DFT-PBEsol run on Al2In3AsSb4 [R3m] finished: volume = 31.0 Å³ per atom
hybrid DFT (HSE06) run on Mg4Se3O [P-43m], on the lattice of Mg4Te3O finished: calculated smallest direct gap = 1.787 eV
MACE-MPA-0 (machine-learned potential) run on L12 Fe3Pt [Pm-3m], -3% biaxial strain in the (111) plane finished: energy relative to the unstrained cell = 26.21 meV/atom, mean in-plane stress, positive in tension = -11.66 GPa
DFT-PBEsol run on CuNi2Ru [P-6m2], (11-20) in-plane biaxial strain of -0.5% finished: lowest optical phonon at the zone centre (negative if imaginary) = 100.6 cm⁻¹
DFT (r2SCAN) run on ThCdNAs [R-3m] finished: volume = 21.0 Å³ per atom
r2SCAN+D4 run on B2Al4P3As3 [P3m1] finished: lowest optical phonon at the zone centre (negative if imaginary) = 50.79 cm⁻¹
DFT (r2SCAN) run on CaMgO2 [R-3m], (0001) in-plane biaxial strain of -0.8% finished: strain normal to the (0001) plane = 0.374 %
AM05 run on Pd2Ti [I4/mmm], uniaxial [001] strain of -3% finished: volume = 14.7 Å³ per atom